Compound & Space group & Case & Theory & Remark & Result \\
\hline
TiSi$_2$ (Strukturbericht C54), (131) twin boundary, As on Si site & - & one solute atom per 0.73 nm², Miller indices for the setting with short a, intermediate b and long c & RPBE & not checked against measurements & Rice-Wang change in the work of separation per solute atom (negative if embrittling) (solute at its most stable site on either fracture surface) -0.77 eV \\
monoclinic hafnium dioxide & P2$_1$/c & substitutional Rh impurity at the Hf site, total magnetic moment 0 μB for q = -1 and 1 μB for q = -2 & r2SCAN meta-GGA & the host also self-traps holes; such values missed their lab check & emission width at 0 K (hole capture at charge -2) 0.54 eV \\
cubic rocksalt (B1) GaN with magnesium and titanium substituting 12.5% and 12.5% of the cations, respectively & - & cell and ions relaxed to zero stress, single Ga$_{36}$Mg$_6$Ti$_6$N$_{48}$ SQS cell & HSE06 on r²SCAN+rVV10 geometries & this method missed its lab check & calculated band gap (counting any defect levels) 2.7 eV \\
Σ13 (320)[001] symmetric tilt grain boundary in rock-salt TiN & - & - & r2SCAN meta-GGA & - & radius of the largest interstitial hole, to the nearest nucleus 2.15 Å \\